Calculated properties

formula & symmetry & case & theory & remark & result \\
\hline
isolated neutral Cu–Cu diatomic system & - & minimum-energy electronic state among those found & scalar-relativistic r2SCAN & - & E_HOMO at R = 0.25 Å -5.12 eV; E_HOMO at R = 0.3 Å -5.25 eV; E_HOMO at R = 0.35 Å -6.96 eV; E_HOMO at R = 0.4 Å -6.47 eV; E_HOMO at R = 0.45 Å -6.65 eV; E_HOMO at R = 0.5 Å -6.74 eV \\
single Pt_Al defect 2.3 Å beneath the Al-terminated (001) surface of θ-CuAl2 & - & - & r2SCAN+rVV10 on rescaled rev-vdW-DF2 geometries & the same calculation in rev-vdW-DF2 missed its lab check on pure metals & Pt_Al defect formation energy with chemical potentials from solid Pt and solid Al -1.17 eV; segregation energy relative to the equivalent site 4.7 Å below the surface (negative if this site is favored) -0.08 eV \\
acetic acid-assisted cleavage of the Si-Si bond in the Si model cluster SiH(SiH3)2-SiH3 by HF in water & - & 3 additional explicit water molecules, 1 M preassociated etchant, associative pathway & r2SCAN-D4/SMD//B3LYP-D4 & this method missed its lab check; the change with temperature is unreliable & base-10 logarithm of the per-bond Eyring rate in s⁻¹ at 80 °C and a pre-associated etchant concentration of 1 mol L⁻¹ -6.9 \\
amorphous InGaZnO4 with a low mass density of 5.53 g cm⁻³ & - & O atom (neighbours Ga at 1.86 Å (which has 4 O), Zn at 1.94 Å (4 O), In at 2.32 Å (6 O), In at 2.40 Å (6 O)), defect-free, melt-quenched sample 4, broadened by 1 eV, energy scale aligned to the experimental peak of ZnO & LAK with a full core hole on r2SCAN geometries & not checked against measurements; a learned potential made the glass & O K-edge XAS peak cross-section (1st of 3 peaks) 0.94 Mb; absolute height of the 2nd of 3 peaks in the oxygen K-edge absorption spectrum 0.97 Mb; peak absorption cross section σ_peak at the oxygen K edge (3rd peak out of 3) 0.40 Mb \\
w-GaN:Y with Y at 25% of cation sites & - & stress-free, Ga36Y12N48 SQS supercell, one configuration & HSE06 & this method missed its lab check & calculated band gap Eg (counting any defect levels) 3.08 eV \\
scission of surface-bound CH3CO into surface-bound CH3 and CO on Mo(321) & - & - & rev-vdW-DF2 & this method missed its lab check & energy barrier for the surface reaction from the adsorbed initial state 1.27 eV \\
Si(100)-(2×1), with one H on each dimer atom & - & reaction Si-H* + SiH3Cl → Si-SiH2Cl* + H2, 1.18 nm² cell, gas at 10 Pa & transition-state theory on r2SCAN+rVV10 & this method missed its lab check on sticking probabilities; with estimated vibrations & log10 of net reaction events per site per second at 150 °C, disregarding competing reactions -19.3; log10 of net reaction events per site per second at 250 °C, disregarding competing reactions -15.3; log10 of net reaction events per site per second at 350 °C, disregarding competing reactions -12.6; log10 of net reaction events per site per second at 450 °C, disregarding competing reactions -10.6 \\
gas-phase dissociative electron attachment e⁻ + SnMe3(OCH2CF3) → SnMe2(OCH2CF3) + CH3⁻ & - & - & B2GP-PLYP-D3(BJ)//ωB97X-D3(BJ) & not checked against measurements & minimum energy thermochemically required for the reaction at 0 K 2.95 eV \\
OH-terminated α-quartz SiO2(0001) (9.7 geminal OH per nm²) after uptake of 0.7 HCl per nm² & - & cell area 1.44 nm² & HSE06//r2SCAN+rVV10 & - & slab VBM vs. vacuum -9.13 eV; conduction band minimum of the slab relative to vacuum -1.77 eV \\
scission of surface-bound CCHCH2CCCHCHC into surface-bound CCH2CHC and CCHCHC on Rh(211) & - & - & harmonic transition-state theory on r2SCAN+rVV10//rev-vdW-DF2 & the same calculation in rev-vdW-DF2 missed its lab check on barriers; the slab's lower magnetic state isn't used & log10(k1/s⁻¹), forward step, T = 200 °C -3.2; log10(k1/s⁻¹), forward step, T = 300 °C -0.3; log10(k1/s⁻¹), forward step, T = 400 °C 1.7; log₁₀(k_−1/s⁻¹), reverse step, per site with θ = 1 for each reacting adsorbate, T = 300 °C -2.8 \\
aqueous-phase scission of the silicon–oxygen bond in Si(OH)2F-OSi(OH)3 (a molecular model for SiO2) by the HF2⁻ ion & - & extra explicit waters: 3, etchant: 1 M, mechanism: associative & ωB97M-V/C-PCM//B3LYP-D4 & this method missed its lab check; in ωB97M-V/SMD it lies below a neighboring minimum, so is no barrier from that side & G(TS2) − G(separated reactants) for H transfer at 25 °C 18.0 kJ mol⁻¹ \\
Al2Ca & #227 & Cl(Ca) center & LAK + defect scattering theory & not checked against measurements & dρ_0/dc (c → 0) 17.6 μΩ cm per at.% \\
NHN(a) → N2(a) + H(a) on the Cu(111) facet & - & - & r2SCAN+rVV10//rev-vdW-DF2 & the same calculation in rev-vdW-DF2 missed its lab check; the saddle is mainly another motion than the bond's breaking & energy barrier for the surface reaction from the adsorbed initial state 0.45 eV \\
m-hafnium(IV) oxide & - & Ag(i) center, total magnetic moment 0 μB for q = +3 and 1 μB for q = +2 & DD-r2SCAN & such values missed their lab check & vertical optical emission energy, conduction band to defect, charge +3 before capture 3.93 eV; vertical photoionization energy for electron emission from charge state +2 6.24 eV \\
free-standing Hf0.5Zr0.5O2 slab (parent phase: polar orthorhombic Pca21, orientation: (011), cation layers: 8) & - & polar axis c, Hf and Zr in alternate planes, with 1 × (O replaced by N on the positive face and O replaced by F on the negative face) per 37 Å² cell & r2SCAN+rVV10 & not checked against measurements & ratio of mid-film to bulk polar displacement along the bulk polar direction 101 %; magnitude of the in-plane cation–anion polar displacement at the film center 0.207 angstrom; cation off-centering with respect to the anion sublattice in the middle of the film, toward the positive face 0.208 angstrom \\
Ba-doped m-ZrO2 (P21/c), 6.25 cat% Ba, with 3.12% compensating O vacancies & - & εxx = εyy = +2% referred to the polar phase's (001) plane, this phase's own lowest-energy orientation, one SQS realization, Zr30Ba2O62 & r2SCAN+rVV10 & - & Bader charge of Ba (average) 1.54 e; Bader charge of Zr (average) 2.67 e; Bader charge of O (average) -1.34 e \\
SiHBr surface species on a TaSi2(10-12) slab with silicon termination & - & - & optB88-vdW//rev-vdW-DF2 & the same calculation in rev-vdW-DF2 missed its lab check; the surface itself rearranges & formation energy relative to SiH4(g), HBr(g) and H2(g) -1.75 eV \\
second transition state in the aqueous cleavage of the Ge-N bond of Ge(OH)3-NH2 (a cluster model of the oxidised surface of a nitride of Ge) by acid hydrolysis with H3O⁺ & - & 3 further explicit waters, etchant at 1 mol/L, associative path; at this point: H transfer & B3LYP-D4/C-PCM & - & Ge–N(leaving group) distance 2.058 angstrom; imag. freq. (abs. value) 454 cm-1 \\
an adatom of P on free-standing monolayer 2H-MoTe2 & - & - & HSE06 & such sites, shapes and spins missed their lab check & q_Bader(P), charge state +1 0.06 e; net spin magnetic moment (q = 0) 1 μB; shortest P–Te bond length, charge state 0 2.37 angstrom; P atom height h relative to the outer atomic plane of the sheet at charge 0 2.24 angstrom; q_Bader(P), charge state 0 -0.24 e; net spin magnetic moment (q = -1) 0.0 μB \\
H interstitial in an amorphous In-Ga mixed oxide (In:Ga = 3:1 by moles of metal) & - & - & DD-PBE0 & a learned potential made the glass; leaves out levels buried in the valence band; some of its traps are shallow in r2SCAN, and may ionise in a larger cell & standard deviation across sites of the occupied Kohn–Sham hydrogen level, in the -1 charge state 0.26 eV \\
2H-moly disulfide & #194 & N(S)-Ta(Mo), 2H polytype, at the measured lattice, charge 0, Cs symmetry, local vibrational mode: the highest of 4, mainly a stretch of Ta-N & RPBE & - & harmonic frequency 599 cm-1 \\
amorphous oxide with a metal composition of In:Ga:Zn = 1:2:1 & - & O atom (bonded to 1 In, 2 Ga and 1 Zn; 2.83 Å from the defect) at an O vacancy holding two H (charge +2; as one H on metal and a hydroxyl; the missing O was bonded to 1 In, 2 Ga and 1 Zn; nearest metals Ga at 1.7 Å, Ga at 2.2 Å, In at 2.4 Å, Zn at 2.5 Å and Zn at 3.6 Å) & r2SCAN & such values missed their lab check; a learned potential made the glass & ¹⁷O quadrupole coupling C_Q (eQV_zz/h) 1.89 MHz; electric-field-gradient (EFG) asymmetry η 0.82 \\
B-doped SiGe (F-43m, 7.3×10²⁰ cm⁻³, 3.12% of Ge sites substituted) & - & ordered alloy, neutral dopants in a periodic supercell, undoped r2SCAN lattice parameters, without SOC & TASK on r2SCAN geometries & not checked against measurements & L-valley energy relative to the conduction band minimum in the undoped host 0.541 eV; change with doping in the height of the L valley above the conduction band edge -0.013 eV \\
romarchite (tin(II) oxide) & - & N(O) center & DD-RSH-CAM + a hydrogenic model with r2SCAN's band mass & an unsure finite-size correction; the host's gap may be too wide; this method missed its lab check & ε(0/−1) − Ev 0.11 eV; Ec − ε(0/−1) 0.39 eV \\